At the r2SCAN+rVV10 level, Fm-3m Pt(110) on Fd-3m La2Zr2O7(110) shows a shortest interatomic distance across the interface of 2.03 Å and an interfacial dipole of 2.00 eV.